DFT results

Formula & Symmetry & Case & Theory & Remark & Result \\
\hline
cobalt & #194 & ledge along [-12-10] on the (10-10)-oriented surface, one-layer step derived from non-reconstructed vicinal (40-41), 15.8 Å terraces capped by a narrowly spaced plane pair, second most energetically favorable edge termination at the PBEsol level, its lowest-coordination site being Co with 6 nearest neighbors & LDA on rescaled PBEsol geometries & the same calculation in r2SCAN+rVV10 missed its lab check & step formation energy per period 733 meV; step formation energy per length 301.7 meV/Å \\
titanium nitride & #225 & open step (edge ∥ [11-2]) on the (111) surface (Ti termination), (375) vicinal surface, unreconstructed, single-layer step, terrace 7.4 Å, lowest-energy edge termination in PBEsol at midway chemical potentials, lowest-coordinated atom Ti with 3 neighbours, nonstoichiometric with +1 N per period w.r.t. bulk and terraces & r2SCAN+rVV10 on rescaled PBEsol geometries & this method missed its lab check; run without spin, though a magnetic state lies lower; the unreconstructed terrace may be unstable against steps & step formation energy per period (chemical potentials midway between the pure elements' limits) -1072 meV; step formation energy per length (chemical potentials midway between the pure elements' limits) -206.7 meV/Å; step formation energy per period (Ti-rich, at pure Ti's chemical potential) 973 meV; step formation energy per period (N-rich, at pure N's chemical potential) -3118 meV \\